Compound; System; Theory; Remark; Result
the reaction Al(CH3)2Cl* → Al(CH3)2* + Cl* on Al-terminated γ-TiAl(110) precovered with 3.7 CH3CH(CH3)O per nm²; 1.37 nm² cell; rev-vdW-DF2; "this method missed its lab check on clean surfaces' barriers; the layer rearranges into a higher form than its reference, and a lower one may exist; the search may have missed a lower arrangement of the layer; any barrier to entering the layer is left out; no saddle, as the path falls straight to the products"; top of the proposed energy profile, with the gas-phase reactant as the zero of energy -0.25 eV
dissociation step *Zn(C2H5)2 → *Zn(C2H5) + *C2H5 on the (0001) facet of Co; -; r2SCAN+rVV10//rev-vdW-DF2; "the same calculation in rev-vdW-DF2 missed its lab check; it probably has a faster way to split; no saddle, as the path falls straight to the products; a reactant or product has no intact minimum"; top of the proposed energy profile, with the gas-phase reactant as the zero of energy -1.09 eV
the reaction Ru(CO)5* → Ru(CO)4* + CO* on Al-terminated RuAl(100) precovered with 22.3 Ru per nm²; 1.61 nm² cell; optB88-vdW//rev-vdW-DF2; "the same calculation in rev-vdW-DF2 missed its lab check on clean surfaces' barriers; the program warned about an electronic state; the search may have missed a lower arrangement of the layer; no saddle was found on the path"; "top of the proposed energy profile, with the gas-phase reactant as the zero of energy -5.65 eV; gas-referenced peak energy of the proposed pathway relative to that on the bare surface -3.62 eV"
the reaction W(CH3)6* → W(CH3)5* + CH3* on Si-terminated tetragonal WSi2(112) precovered with 6.4 Cl per nm²; 1.24 nm² cell; rev-vdW-DF2; "this method missed its lab check on clean surfaces' barriers; the layer has a lower arrangement that the search missed; the surface itself rearranges; the layer rearranges into a higher form than its reference, and a lower one may exist; may include a further rebuilding of the surface; any barrier to entering the layer is left out; no saddle, as the path falls straight to the products; further bonds break past the saddle"; top of the proposed energy profile, with the gas-phase reactant as the zero of energy -0.36 eV
decomposition of surface-bound SiCl4 to surface-bound SiCl3 and chlorine adatom on Mo(111); -; rev-vdW-DF2; "this method missed its lab check; it probably has a faster way to split; no saddle, as the path falls straight to the products; a reactant or product has no intact minimum; further bonds break past the saddle"; top of the proposed energy profile, with the gas-phase reactant as the zero of energy -0.99 eV
decomposition of adsorbed SiI3CH3 to adsorbed SiI2CH3 and adsorbed I on silicon-terminated HfSi(210) (indexed with b < c < a); -; rev-vdW-DF2; "this method missed its lab check; it probably has a faster way to split; no saddle was found on the path; the top lies below the separated reactants or products"; top of the proposed energy profile, with the gas-phase reactant as the zero of energy -2.44 eV
reaction SiH2Cl2* → SiHCl2* + H* on Ru/Si-terminated CsCl-type RuSi(110) precovered with 12.3 O per nm²; surface cell area 0.97 nm²; optB88-vdW//rev-vdW-DF2; "the same calculation in rev-vdW-DF2 missed its lab check on clean surfaces' barriers; the layer has a lower arrangement that the search missed; the surface itself rearranges; the search may have missed a lower arrangement of the layer; may include a further rebuilding of the surface; any barrier to entering the layer is left out; no saddle, and the path may rise further"; top of the proposed energy profile, with the gas-phase reactant as the zero of energy 0.07 eV
reaction Al(CH3)2Cl* → Al(CH3)Cl* + CH3* on Al-terminated Al3Ti(110) whose surface already holds 3.6 CH3CH(CH3)O per nm²; surface cell area 1.4 nm²; optB88-vdW//rev-vdW-DF2; "the same calculation in rev-vdW-DF2 missed its lab check on clean surfaces' barriers; the layer rearranges into a higher form than its reference, and a lower one may exist; no saddle, and the path may rise further"; top of the proposed energy profile, with the gas-phase reactant as the zero of energy -0.64 eV